{"formula": "ZrO₂ in the tetragonal P42/nmc structure with Gd replacing 6.25% of the cations, charge-balanced by vacancies on 1.56% of the O sites", "case": "Zr₃₀Gd₂O₆₃ SQS supercell, one configuration, matched to the polar phase's (001) plane at -2% biaxial strain, own lowest-energy orientation", "xc": "DFT-PBEsol", "remark": "not checked against measurements", "mean high-frequency relative permittivity": 5.53}
{"formula": "TiRuP", "sg": "P6̄2m, hexagonal", "case": "r2SCAN-optimized geometry", "xc": "PBEsol + Boltzmann transport with a constant mean free path", "remark": "not checked against measurements", "[ρ(B) − ρ(0)]/ρ(0) (orbital, B ⊥ J, mean of three axes, Bλ = 100 T nm) [%]": 2.5, "[ρ(B) − ρ(0)]/ρ(0) (orbital, B ⊥ J, mean of three axes, Bλ = 1000 T nm) [%]": 61, "orbital magnetoresistance with field parallel to current (average of three axes, B times mean free path = 100 T nm) [%]": 1.2, "orbital magnetoresistance with field parallel to current (average of three axes, B times mean free path = 1000 T nm) [%]": 26}
{"formula": "Al(NMe2)3 adsorbed on α-quartz SiO2(0001) with 9.7 geminal silanols per nm²", "case": "coverage 0.70 per nm², reacted: AlC6H20N3 (with H2 from the surface, on O)", "xc": "ωB97M-V//r2SCAN+rVV10", "remark": "the same calculation in r2SCAN+rVV10 missed its lab check; counts from the monomer, though the vapour can be largely dimers; other products may be lower", "reactive adsorption energy relative to the gas-phase molecule (negative = exothermic) [eV]": -2.43}
{"formula": "Mo(110) with 0.9 O per nm² on its terrace", "case": "etch step *MoO + *O → MoO2(g) (the Mo is an adatom, and takes O from the terrace), 1.12 nm² cell", "xc": "RPBE//r2SCAN+rVV10", "remark": "not checked against measurements; its electronic state is in doubt", "ΔE_rxn with the product adsorbed in its lowest-energy form found [eV]": 0.03}
{"formula": "hydroxylated monoclinic HfO2(-111), with 2.3 terminal OH and 2.3 bridging OH per nm²", "case": "band of the symmetric Hf-O stretch of OH bonded to two Hf (mixed with the symmetric Hf-O stretch of O bonded to two Hf; skeletal bend at Hf bonded to two Cl and three O; one mode per cell) at the reacting site before the step (O)2HfCl2* + H2O → (O)2HfCl(OH)* + HCl (earlier: HfCl4 binds at O-H and loses Cl as HCl, then the grafted group loses Cl as HCl to another O-H), 1.3 nm² cell", "xc": "r2SCAN+rVV10", "remark": "not checked against measurements; less sure, as it couples to atoms that were held", "out-of-plane IR intensity per cell [km/mol]": 0.2}
{"formula": "(111) facet of Al₃Sc, Al/Sc-terminated, with adsorbed Al(CH₃)", "case": "slab cell with a surface area of 1.16 nm²", "xc": "r2SCAN+rVV10//rev-vdW-DF2", "remark": "not checked against measurements", "average formation energy per adsorbate at a coverage of 0.9 nm⁻², relative to bulk Al and gas-phase CH₄ and H₂ [eV]": 0.03, "average formation energy per adsorbate at a coverage of 3.4 nm⁻², relative to bulk Al and gas-phase CH₄ and H₂ [eV]": 0.07, "average formation energy per adsorbate at a coverage of 5.2 nm⁻², relative to bulk Al and gas-phase CH₄ and H₂ [eV]": 0.16, "average formation energy per adsorbate at a coverage of 6.9 nm⁻², relative to bulk Al and gas-phase CH₄ and H₂ [eV]": 0.14, "average formation energy per adsorbate at a coverage of 8.6 nm⁻², relative to bulk Al and gas-phase CH₄ and H₂ [eV]": 0.26, "average formation energy per adsorbate at a coverage of 10.3 nm⁻², relative to bulk Al and gas-phase CH₄ and H₂ [eV]": 0.38}
{"formula": "gaseous GaCl", "case": "name: gallium monochloride", "xc": "binary-encounter-Bethe (BEB) theory on Hartree-Fock orbitals with an ωB97M-V threshold", "remark": "not checked against measurements", "electron impact energy at maximum σ_ion [eV]": 66}
{"formula": "vacancy-compensated Y-doped Pca2₁ ZrO₂, Y on 6.25% of cation sites and vacancies on 1.56% of O sites", "case": "(111) layer under equibiaxial strain of +2%, one Zr₃₀Y₂O₆₃ special quasi-random cell, domain-wall-free polarization reversal through the tetragonal phase", "xc": "DFT-PBEsol", "remark": "the same calculation in r2SCAN+rVV10 missed its lab check; the tetragonal structure is distorted; real films switch at far lower fields", "intrinsic coercive field from the maximum slope of the switching path, forward [MV/cm]": 7.3, "intrinsic switching field from the maximum slope of the energy path, backward [MV/cm]": 4.1}